* Ba4Sr4SiGe3 (P-43m, No. 215): PET-MAD-S 1.6 (machine-learned potential) Hill-averaged shear modulus GH 14.96 GPa, modulus of elasticity (Hill average) 38.05 GPa, Γ-point frequency of the computational cell's topmost phonon branch 184.0 cm⁻¹, mixing energy relative to BaSrSi and BaSrGe in the F-43m structure -0.448 meV per atom, polycrystalline Poisson's ratio ν (Hill average) 0.272, longitudinal acoustic velocity (polycrystalline average) 3.462 km s⁻¹
* K3NaNb4O12 (Im-3m, No. 229): SevenNet-l3i5+D3(BJ) (machine-learned potential) Hill-averaged shear modulus GH 102.0 GPa, modulus of elasticity (Hill average) 257.8 GPa, Γ-point frequency of the computational cell's topmost phonon branch 836.7 cm⁻¹, polycrystalline Poisson's ratio ν (Hill average) 0.264, longitudinal acoustic velocity (polycrystalline average) 8.416 km s⁻¹, polycrystalline shear wave velocity 4.769 km s⁻¹